Simulation summary

Ti5Co6Ni [Immm], (001) surface, 5.9 Å film
functional: DFT-r2SCAN
DOS within ~0.2 eV of E$_F$: 1.022 states/eV per atom

Ba$_3$Ga$_5$ [P6$_3$/mmc], Sr-for-Ba substitution (18-fold site), 1 in every 12 substituted
functional: PET-MAD-S 1.6 (machine-learned potential)
substitutional energy: 0.4 eV

CrIr$_3$ (311) surface [Pm$\bar{3}$m], slab thickness = 6.8 Å
functional: DFT-PBEsol
DOS within ~0.2 eV of E$_F$: 1.149 states/eV per atom
spin polarization P close to the Fermi level: 20.31 %
maximum local spin moment: 2.487 μB

InGa$_3$PSb$_3$ [Amm2], Sn-for-Sb substitution (next to 3 Ga and 1 In), 1 in every 12 substituted
functional: DFT-r2SCAN
lattice parameter a: 4.269 Å
b-axis length: 8.570 Å
unit-cell parameter c: 12.24 Å
mean distance between the dopant and its 4 nearest neighbours: 2.652 Å
change in average atomic volume: 0.019 %